1. hexagonal ordered W0.75Mo0.25S2 (space group P-6m2), (0001)-plane biaxial strain: -2.25%, cell clamped out of plane: PBE+D3(BJ) static ε_r 12.1
2. cubic BH4Na (space group F-43m): PBEsol static ε_r 7.6
3. cubic BaCl2: PBE+D3(BJ) static ε_r 7.6; vs experimental value: BaCl2 (Pnma): static permittivity = 11.4 (293 K, anhydrous)
4. monoclinic Li5O5Sb (space group C2/m), -1.5% strain applied along the [001] axis: PBEsol static ε_r 11.0
5. KBiS2 (space group R-3m): PBE static ε_r 43.4
6. cubic CuLiS (space group F-43m), P = 4 GPa: r2SCAN+D3(BJ) static ε_r 9.2
7. tetragonal Ag2Cs2S4Ti (space group P42/mcm): PBEsol static ε_r 8.6
8. tetragonal Ba2CaO6Te (space group I4/m): LDA static ε_r 17.2